crystal & symmetry & system & functional & electronic density of states near the Fermi level (within about 0.2 eV) [states/eV per atom] \\
\hline
ZnAg2Ca3 & Cmmm & (100) face, slab thickness = 7.7 Å & DFT-PBEsol & 0.899 \\
Ni4ZnAl3 & P4/mmm & (110) surface, 8.1 Å film & HSE12 & 0.347 \\